First-principles data

Calculations on an In atom (bonded to 6 O; 3.57 Å from the defect) at an O vacancy holding one H (charge -1; as H on metal; the missing O was bonded to 1 In and 3 Ga; nearest metals Ga at 2.0 Å, Ga at 2.2 Å, Ga at 2.5 Å, In at 2.5 Å and In at 2.9 Å) in a-InGaZnO4 with DFT-r2SCAN (remark: not checked against measurements; a learned potential made the glass; metals trap two of the electrons, and in HSE06 such forms are almost never as stable as charge +1; without the cell's charged background, about 0.2 eV higher per unit of positive charge; with the core hole its sign may differ) yield an initial-state In 1s binding energy relative to the average for indium in the defect-free film of 0.18 eV and a defect-induced initial-state shift in the In 1s binding energy of the same atom of -0.21 eV.